DFT results

## OH-terminated amorphous SiO2 (4.1 OH nm⁻²), reaction O-H* + O-GeMe3* → (O)2GeMe2* + CH4 (later ligand exchange; following O-H* + GeMe4 → O-GeMe3* + CH4; the grafted Ge is bonded to one O of the surface), A_cell = 1.45 nm²
HSE06-D3(BJ)//r2SCAN+rVV10 results
remark: one patch of a glass that a learned potential made
E_LUMO − E_vac of the slab after reaction, with any gaseous byproduct removed: -1.35 eV